Relaxed structures from a DFT study of Sn on Cd's site at the Te core of the 30° Shockley partial in CdTe (F-43m)

They can include metastable forms and reference structures, such as a clean host or a free molecule. Learned potentials proposed many of the starting structures, and made any amorphous part.

The defect in the dipole's cell (Cd287SnTe288), relaxed in r2SCAN:
576
Lattice="24.8616 -22.7179 1.0841 23.4425 22.7179 -1.3517 0 0 18.5481" pbc="T T T"
Cd 33.172 11.867 -0.662
Te 30.512 10.884 -0.552
Cd 17.092 11.771 -0.566
Te 17.13 14.633 -0.559
Te 27.874 7.086 -0.46
Cd 22.474 7.994 -0.46
Cd 30.53 8.06 -0.531
Te 22.477 10.842 -0.497
Cd 25.152 11.802 -0.494
Te 25.184 14.642 -0.467
Cd 19.825 15.557 -0.478
Cd 27.862 15.618 -0.505
Cd 27.938 4.255 -0.365
Te 19.892 18.409 -0.394
Te 27.93 18.452 -0.418
Cd 22.591 19.371 -0.374
Te 30.872 -0.504 -0.134
Cd 25.501 0.467 -0.134
Cd 33.482 0.519 -0.136
Te 14.793 -0.542 -0.002
Cd 17.412 0.38 -0.037
Te 28.424 -4.262 0.071
Cd 23.011 -3.317 0.079
Cd 31.099 -3.343 0.105
Te 20.354 -4.26 0.165
Te 36.623 -4.198 0.197
Cd 36.601 -7.084 0.312
Te 17.772 -8.059 0.364
Cd 15.031 -3.271 0.487
Cd 12.417 -7.102 0.63
Cd 39.335 -3.383 0.602
Te 9.734 -8.038 0.738
Te 12.392 -4.304 0.683
Cd 7.173 -3.27 0.863
Te 39.595 -0.505 0.907
Te 47.603 -0.502 0.852
Cd 44.956 0.462 0.914
Te 7.303 -0.436 0.98
Cd 4.656 0.496 1.095
Te 4.876 3.335 1.309
Cd 7.595 4.262 1.303
Cd 39.952 4.369 1.321
Te 12.959 3.424 1.368
Te 7.652 7.117 1.417
Te 39.928 7.169 1.408
Cd 10.357 8.023 1.525
Cd 37.234 0.756 1.563
Te 37.248 3.51 1.634
Cd 34.529 8.121 1.626
Te 34.525 10.929 1.645
Cd 13.067 11.804 1.625
Cd 15.661 4.225 1.696
Te 15.752 7.083 1.702
Te 31.89 7.112 1.783
Cd 18.441 7.984 1.805
Te 18.446 10.842 1.76
Te 26.503 10.867 1.824
Cd 21.129 11.777 1.82
Cd 29.172 11.845 1.77
Te 21.165 14.626 1.84
Te 29.199 14.675 1.805
Te 21.237 3.287 1.919
Cd 31.923 4.292 1.863
Te 23.844 7.073 1.866
Cd 26.511 8.031 1.855
Cd 23.849 15.581 1.855
Te 23.915 18.423 1.937
Cd 26.603 19.4 1.904
Te 29.297 3.293 1.959
Cd 23.902 4.233 1.96
Te 26.868 -0.492 2.19
Te 34.867 -0.498 2.195
Cd 21.483 0.461 2.195
Cd 29.513 0.469 2.169
Te 18.846 -0.501 2.287
Cd 24.406 -18.45 2.436
Te 24.38 -4.261 2.4
Te 32.493 -4.255 2.439
Cd 27.046 -3.326 2.377
Te 21.72 -19.428 2.513
Te 24.474 -15.613 2.527
Cd 27.162 -14.66 2.49
Te 27.178 -11.816 2.523
Cd 29.863 -10.882 2.529
Te 29.851 -8.031 2.493
Cd 24.453 -7.094 2.494
Cd 32.535 -7.116 2.543
Cd 35.185 -3.367 2.48
Cd 19.011 -3.321 2.497
Sn 14.093 0.723 2.524
Cd 19.177 -14.633 2.624
Te 35.237 -11.826 2.604
Cd 21.824 -10.865 2.576
Te 21.784 -8.038 2.565
Te 37.947 -8.037 2.645
Te 19.149 -11.818 2.675
Cd 16.432 -7.163 2.701
Te 16.395 -4.357 2.715
Cd 40.648 -7.153 2.842
Cd 13.768 -10.872 2.857
Te 13.75 -8.064 2.932
Te 40.705 -4.285 2.919
Cd 43.422 -3.37 3.01
Cd 11.227 -3.25 3.045
Cd 8.43 -7.043 3.064
Te 8.513 -4.222 3.154
Te 43.6 -0.521 3.221
Cd 40.989 0.509 3.232
Cd 8.74 0.552 3.236
Te 11.41 -0.421 3.261
Te 3.292 -0.476 3.39
Cd 0.642 0.478 3.445
Te 41.185 3.311 3.624
Te 8.966 3.366 3.624
Cd 38.586 8.102 3.741
Cd 11.727 4.241 3.754
Te 11.689 7.102 3.866
Te 35.896 7.205 3.935
Cd 35.849 4.411 3.966
Cd 14.392 7.975 4.027
Te 14.406 10.85 3.958
Cd 33.166 11.851 3.972
Te 17.133 3.222 4.062
Te 19.792 7.037 4.135
Cd 30.527 8.053 4.103
Te 22.473 10.836 4.141
Te 30.505 10.877 4.083
Cd 17.094 11.768 4.076
Cd 25.148 11.798 4.144
Te 17.129 14.63 4.079
Cd 27.86 15.616 4.129
Te 33.277 3.32 4.19
Cd 19.804 4.178 4.213
Te 27.871 7.083 4.173
Cd 22.466 7.987 4.18
Te 25.182 14.639 4.17
Cd 19.824 15.555 4.16
Te 19.891 18.407 4.242
Te 27.926 18.45 4.209
Te 25.285 3.293 4.287
Cd 27.936 4.253 4.269
Cd 22.59 19.369 4.261
Te 22.868 -0.488 4.514
Te 30.869 -0.503 4.504
Cd 25.513 0.466 4.496
Cd 33.48 0.517 4.503
Cd 17.519 0.427 4.637
Te 25.718 -19.406 4.749
Cd 28.417 -18.445 4.719
Te 28.419 -4.26 4.706
Cd 23.024 -3.317 4.718
Cd 31.095 -3.341 4.741
Cd 20.431 -18.445 4.838
Te 28.491 -15.6 4.806
Cd 23.153 -14.655 4.849
Cd 31.19 -14.668 4.826
Te 31.211 -11.813 4.85
Cd 25.831 -10.874 4.84
Te 25.805 -8.035 4.816
Cd 28.482 -7.104 4.804
Te 20.374 -4.277 4.809
Te 36.621 -4.203 4.835
Te 20.472 -15.619 4.935
Te 23.152 -11.821 4.893
Cd 33.906 -10.898 4.927
Te 33.912 -8.029 4.87
Cd 20.433 -7.101 4.891
Cd 36.598 -7.089 4.949
Cd 17.808 -10.897 5.009
Te 17.78 -8.085 5.023
Te 15.037 -0.813 5.003
Cd 15.099 -3.591 5.13
Te 15.12 -11.807 5.163
Cd 39.333 -3.386 5.239
Cd 12.397 -7.135 5.27
Te 9.716 -8.054 5.376
Te 12.382 -4.333 5.384
Cd 7.171 -3.28 5.473
Te 39.594 -0.508 5.544
Te 47.598 -0.504 5.484
Te 7.328 -0.445 5.536
Cd 44.951 0.462 5.55
Cd 4.677 0.495 5.693
Cd 12.51 0.265 5.868
Te 4.895 3.331 5.943
Cd 7.62 4.249 5.962
Cd 39.951 4.367 5.959
Te 39.927 7.167 6.047
Te 13.024 3.153 6.07
Te 7.658 7.106 6.061
Cd 37.233 0.754 6.201
Cd 10.372 7.983 6.213
Te 37.247 3.508 6.272
Te 15.729 6.956 6.342
Cd 34.528 8.119 6.264
Te 34.523 10.927 6.282
Cd 13.061 11.8 6.266
Cd 15.736 4.052 6.389
Te 31.888 7.112 6.419
Cd 18.396 7.939 6.442
Te 18.431 10.805 6.396
Cd 29.165 11.827 6.409
Te 29.176 14.655 6.444
Te 21.244 3.287 6.548
Cd 31.922 4.293 6.501
Te 23.847 7.073 6.502
Cd 26.515 8.025 6.492
Te 26.496 10.86 6.461
Cd 21.111 11.758 6.456
Te 21.157 14.611 6.476
Cd 23.841 15.575 6.49
Cd 26.602 19.4 6.535
Te 29.296 3.295 6.596
Cd 23.906 4.235 6.591
Te 23.912 18.418 6.571
Te 26.866 -0.489 6.83
Te 34.866 -0.499 6.832
Cd 21.547 0.466 6.838
Cd 29.512 0.472 6.807
Te 18.925 -0.5 6.941
Te 24.383 -4.258 7.043
Cd 27.048 -3.322 7.016
Te 21.716 -19.428 7.149
Cd 24.402 -18.449 7.071
Cd 27.155 -14.656 7.122
Te 29.847 -8.029 7.127
Cd 24.452 -7.092 7.133
Te 32.491 -4.253 7.073
Cd 35.184 -3.368 7.117
Cd 19.018 -3.323 7.124
Te 24.469 -15.613 7.162
Te 27.172 -11.813 7.157
Cd 21.822 -10.864 7.218
Cd 29.857 -10.879 7.161
Te 21.783 -8.037 7.211
Cd 32.531 -7.114 7.173
Cd 19.177 -14.638 7.265
Te 35.24 -11.86 7.254
Te 19.15 -11.823 7.326
Te 37.944 -8.043 7.284
Cd 16.456 -7.208 7.383
Te 16.442 -4.414 7.447
Cd 13.766 -10.875 7.495
Cd 40.645 -7.157 7.479
Te 13.756 -8.069 7.571
Te 40.702 -4.289 7.556
Cd 43.419 -3.373 7.646
Cd 8.405 -7.082 7.708
Cd 11.097 -3.232 7.703
Te 8.432 -4.267 7.794
Te 43.597 -0.524 7.857
Cd 8.657 0.421 7.892
Cd 40.987 0.507 7.87
Te 3.304 -0.475 7.997
Cd 0.651 0.473 8.068
Te 11.24 -0.5 8.191
Te 8.935 3.277 8.275
Te 41.183 3.31 8.262
Cd 11.715 4.011 8.439
Cd 38.586 8.103 8.38
Te 11.707 6.937 8.502
Cd 35.85 4.412 8.604
Te 35.896 7.206 8.573
Cd 14.374 7.932 8.64
Te 14.398 10.812 8.586
Cd 33.174 11.863 8.611
Cd 30.532 8.058 8.742
Te 30.513 10.882 8.722
Cd 17.082 11.75 8.706
Te 17.124 14.615 8.713
Te 17.183 3.211 8.751
Te 33.277 3.321 8.827
Cd 19.833 4.191 8.849
Te 19.799 7.046 8.767
Te 27.876 7.087 8.812
Cd 22.473 7.992 8.815
Te 22.471 10.839 8.777
Cd 25.147 11.796 8.781
Te 25.172 14.636 8.807
Cd 19.817 15.548 8.793
Cd 27.849 15.61 8.769
Te 25.287 3.297 8.924
Cd 27.939 4.257 8.906
Te 19.887 18.401 8.877
Te 27.9 18.442 8.851
Cd 22.585 19.367 8.894
Te 14.868 -0.59 9.069
Te 30.869 -0.499 9.142
Cd 25.526 0.472 9.146
Cd 33.481 0.519 9.14
Te 22.883 -0.485 9.176
Cd 17.45 0.358 9.236
Cd 28.414 -18.447 9.342
Te 28.42 -4.258 9.345
Te 25.717 -19.41 9.38
Te 28.482 -15.601 9.436
Cd 28.481 -7.102 9.44
Cd 23.031 -3.316 9.364
Cd 31.095 -3.337 9.377
Cd 20.429 -18.447 9.476
Cd 23.151 -14.655 9.486
Cd 31.176 -14.662 9.451
Te 23.152 -11.822 9.532
Te 31.206 -11.807 9.48
Cd 25.829 -10.872 9.476
Cd 33.899 -10.885 9.55
Te 25.805 -8.033 9.453
Te 33.909 -8.02 9.501
Cd 20.439 -7.087 9.536
Te 20.379 -4.264 9.457
Te 36.621 -4.202 9.472
Te 20.471 -15.621 9.577
Cd 36.598 -7.089 9.587
Cd 17.814 -10.909 9.668
Te 17.797 -8.098 9.706
Cd 15.057 -3.275 9.712
Te 15.122 -11.807 9.802
Cd 12.421 -7.097 9.905
Cd 39.334 -3.387 9.877
Te 9.738 -8.042 10.012
Te 12.405 -4.302 9.996
Cd 7.14 -3.284 10.126
Te 47.604 -0.505 10.113
Te 7.238 -0.452 10.224
Te 39.596 -0.508 10.184
Cd 44.956 0.456 10.182
Cd 4.603 0.499 10.347
Te 4.871 3.333 10.577
Cd 7.592 4.26 10.568
Cd 39.953 4.368 10.597
Te 7.648 7.114 10.681
Te 39.929 7.168 10.686
Cd 37.237 0.756 10.84
Te 13.11 3.159 10.825
Cd 10.366 7.986 10.769
Te 37.249 3.51 10.91
Cd 34.532 8.127 10.902
Te 34.53 10.935 10.92
Cd 13.065 11.787 10.893
Cd 15.76 4.161 11.014
Te 15.752 7.03 10.981
Te 18.438 10.828 11.034
Cd 29.169 11.832 11.045
Cd 31.924 4.296 11.139
Te 23.848 7.075 11.14
Te 31.893 7.116 11.057
Cd 18.43 7.968 11.077
Cd 26.515 8.028 11.129
Te 26.5 10.863 11.098
Cd 21.119 11.77 11.093
Te 21.155 14.62 11.114
Te 29.182 14.66 11.079
Cd 23.839 15.577 11.129
Te 21.249 3.296 11.194
Te 29.298 3.297 11.234
Cd 23.913 4.235 11.232
Te 23.9 18.419 11.21
Cd 26.585 19.4 11.177
Cd 13.631 0.3 11.364
Cd 29.517 0.474 11.45
Te 26.873 -0.488 11.477
Te 34.867 -0.496 11.47
Cd 21.505 0.472 11.469
Te 18.872 -0.492 11.563
Cd 24.399 -18.45 11.701
Te 24.389 -4.258 11.689
Te 32.491 -4.246 11.709
Cd 27.054 -3.321 11.658
Te 21.716 -19.433 11.783
Te 24.469 -15.614 11.797
Cd 27.153 -14.656 11.755
Te 27.171 -11.813 11.792
Cd 29.855 -10.876 11.793
Te 29.847 -8.026 11.762
Cd 24.459 -7.093 11.776
Cd 32.528 -7.105 11.805
Cd 35.185 -3.364 11.753
Cd 19.013 -3.314 11.77
Cd 19.18 -14.639 11.911
Te 35.239 -11.858 11.863
Cd 21.827 -10.862 11.858
Te 37.946 -8.052 11.916
Te 21.791 -8.036 11.852
Te 19.157 -11.825 11.982
Cd 16.425 -7.106 11.998
Te 16.382 -4.297 11.999
Cd 13.773 -10.863 12.131
Cd 40.646 -7.161 12.114
Te 13.758 -8.055 12.208
Te 40.705 -4.292 12.192
Cd 8.413 -7.077 12.337
Cd 43.423 -3.375 12.283
Cd 11.127 -3.28 12.332
Te 8.443 -4.259 12.427
Te 43.606 -0.525 12.494
Cd 8.576 0.544 12.521
Cd 40.995 0.507 12.506
Te 11.182 -0.474 12.627
Te 3.273 -0.477 12.661
Cd 0.625 0.474 12.715
Te 41.187 3.309 12.898
Te 8.935 3.356 12.895
Cd 11.704 4.201 13.041
Cd 38.59 8.111 13.017
Te 11.686 7.07 13.115
Cd 35.851 4.418 13.241
Te 35.9 7.212 13.211
Te 14.404 10.835 13.227
Cd 33.178 11.87 13.248
Cd 14.387 7.958 13.293
Cd 17.089 11.762 13.349
Te 17.191 3.284 13.392
Te 19.806 7.068 13.412
Te 27.878 7.087 13.449
Cd 30.533 8.061 13.379
Te 22.475 10.848 13.415
Te 30.517 10.885 13.358
Cd 25.151 11.802 13.418
Te 17.127 14.625 13.353
Te 25.177 14.641 13.444
Cd 19.822 15.553 13.435
Cd 27.854 15.614 13.404
Te 33.279 3.325 13.465
Cd 19.861 4.219 13.5
Cd 27.939 4.256 13.545
Cd 22.482 8.003 13.455
Te 19.89 18.405 13.519
Te 27.902 18.447 13.485
Cd 22.589 19.368 13.541
Te 25.288 3.297 13.565
Te 22.857 -0.481 13.805
Te 30.873 -0.499 13.782
Cd 25.506 0.47 13.78
Cd 33.484 0.521 13.779
Te 14.897 -0.487 13.893
Cd 17.52 0.484 13.87
Te 25.702 -19.409 14.016
Cd 28.394 -18.439 13.974
Te 28.425 -4.259 13.985
Cd 23.021 -3.31 13.998
Cd 31.099 -3.337 14.017
Cd 20.435 -18.453 14.114
Te 28.48 -15.596 14.07
Cd 23.157 -14.657 14.125
Cd 31.176 -14.658 14.081
Te 31.205 -11.804 14.112
Cd 25.837 -10.876 14.117
Te 25.813 -8.037 14.094
Te 33.91 -8.013 14.128
Cd 28.488 -7.103 14.08
Te 20.368 -4.262 14.092
Te 36.623 -4.2 14.105
Te 20.479 -15.627 14.216
Te 23.159 -11.824 14.17
Cd 33.896 -10.877 14.161
Cd 20.433 -7.087 14.169
Cd 36.6 -7.086 14.215
Cd 17.802 -10.857 14.295
Te 17.77 -8.041 14.316
Cd 15.025 -3.27 14.298
Te 15.125 -11.797 14.438
Cd 12.42 -7.094 14.54
Cd 39.336 -3.385 14.51
Te 9.737 -8.034 14.649
Te 12.397 -4.289 14.642
Cd 7.142 -3.281 14.754
Te 39.598 -0.507 14.817
Te 47.604 -0.505 14.768
Cd 44.956 0.456 14.827
Te 7.257 -0.447 14.853
Cd 4.618 0.501 14.986
Cd 12.435 0.352 15.123
Te 4.854 3.337 15.205
Cd 7.567 4.27 15.207
Cd 39.955 4.37 15.233
Te 7.64 7.126 15.317
Te 39.93 7.171 15.321
Te 12.985 3.22 15.38
Cd 10.334 8.062 15.402
Cd 37.238 0.758 15.474
Te 37.251 3.512 15.545
Cd 34.531 8.132 15.538
Cd 13.065 11.814 15.527
Te 15.725 6.978 15.623
Te 34.531 10.941 15.558
Cd 15.707 4.078 15.679
Te 31.893 7.118 15.695
Cd 18.396 7.948 15.719
Te 18.433 10.814 15.672
Te 26.501 10.863 15.734
Cd 21.114 11.763 15.732
Cd 29.169 11.832 15.681
Te 29.182 14.659 15.715
Te 21.249 3.296 15.841
Cd 31.924 4.298 15.775
Te 23.852 7.075 15.777
Cd 26.518 8.028 15.766
Te 21.159 14.616 15.752
Cd 23.843 15.578 15.768
Cd 26.605 19.402 15.823
Te 29.297 3.297 15.872
Cd 23.914 4.235 15.874
Te 23.915 18.421 15.852
Te 26.864 -0.489 16.109
Te 34.871 -0.497 16.106
Cd 21.492 0.469 16.111
Cd 29.51 0.473 16.085
Te 18.85 -0.481 16.2
Cd 24.403 -18.451 16.346
Te 24.384 -4.258 16.319
Te 32.496 -4.252 16.347
Cd 27.049 -3.322 16.294
Te 21.719 -19.433 16.425
Te 24.475 -15.615 16.437
Cd 27.161 -14.659 16.399
Te 27.18 -11.816 16.433
Cd 29.864 -10.88 16.434
Te 29.853 -8.029 16.402
Cd 24.457 -7.093 16.409
Cd 32.537 -7.114 16.444
Cd 35.188 -3.366 16.389
Cd 18.984 -3.311 16.392
Cd 19.179 -14.632 16.538
Te 35.229 -11.798 16.496
Cd 21.828 -10.862 16.492
Te 21.788 -8.035 16.483
Te 19.155 -11.817 16.593
Te 37.947 -8.03 16.552
Cd 16.414 -7.05 16.623
Te 16.338 -4.241 16.635
Cd 13.774 -10.854 16.766
Te 13.76 -8.045 16.841
Cd 40.649 -7.15 16.751
Te 40.705 -4.283 16.83
Cd 43.422 -3.37 16.922
Cd 11.082 -3.196 16.937
Cd 8.411 -7.075 16.977
Te 8.431 -4.259 17.062
Te 43.6 -0.522 17.135
Cd 40.99 0.509 17.143
Cd 8.668 0.437 17.157
Te 3.305 -0.474 17.312
Cd 0.652 0.473 17.36
Te 11.25 -0.478 17.467
Te 8.877 3.308 17.515
Te 41.186 3.312 17.535
Cd 11.573 4.266 17.597
Te 11.664 7.131 17.725
Cd 38.588 8.11 17.651
Te 35.898 7.209 17.845
Cd 35.851 4.415 17.876
Cd 14.376 7.983 17.908
Te 14.403 10.857 17.858
Te 17.156 3.23 18.039
Te 19.799 7.051 18.042
Te 33.279 3.322 18.1
Cd 19.816 4.196 18.132
Te 25.286 3.295 18.205
Te 22.852 -0.486 18.438
Cd 28.411 -18.444 18.625
Te 25.715 -19.408 18.658
Te 28.489 -15.599 18.715
Cd 31.184 -14.659 18.729
Te 25.811 -8.037 18.728
Cd 28.488 -7.107 18.716
Cd 20.433 -18.447 18.751
Te 20.477 -15.62 18.847
Cd 23.157 -14.657 18.762
Te 23.159 -11.824 18.804
Te 31.21 -11.805 18.758
Cd 25.838 -10.876 18.753
Cd 33.901 -10.877 18.825
Te 33.911 -8.012 18.776
Cd 20.431 -7.085 18.801
Cd 17.804 -10.874 18.913
Te 15.122 -11.799 19.072
